hexagonal BiLaLi [P6_3/mmc, #194]
functional: r2SCAN+rVV10
average imaginary part of the interband relative permittivity (800–2500 nm): 17

monoclinic Ga3NiZr3 [C2/m, #12]
functional: DFT (r2SCAN)
average imaginary part of the interband relative permittivity (800–2500 nm): 35

orthorhombic AuNiRhZr [Pmmm, #47]
functional: DFT (r2SCAN)
average imaginary part of the interband relative permittivity (800–2500 nm): 18

tetragonal Hf2InTa [P4/mmm, #123]
functional: DFT (r2SCAN)
average imaginary part of the interband relative permittivity (800–2500 nm): 22

orthorhombic GePt3Sr4 [Pmm2, #25]
functional: DFT (r2SCAN)
average imaginary part of the interband relative permittivity (800–2500 nm): 16

tetragonal Ba2Ge3Mg4Si [P-4m2, #115]
functional: DFT (r2SCAN)
average imaginary part of the interband relative permittivity (800–2500 nm): 8.9

trigonal Al8HfZr3 [P3m1, #156]
functional: DFT (r2SCAN)
average imaginary part of the interband relative permittivity (800–2500 nm): 41

monoclinic B2Be3Mo2 [C2/m, #12]
functional: DFT (r2SCAN)
average imaginary part of the interband relative permittivity (800–2500 nm): 33